Task: estimate the r²SCAN+rVV10 result for Rb2NbCl4F2 (C2/m).
Answer: m_e* 15.00 m₀

Q: What does DFT-r2SCAN give for Rb3NpO4 (P2/c)?
A: The m_e* is 22.00 m₀.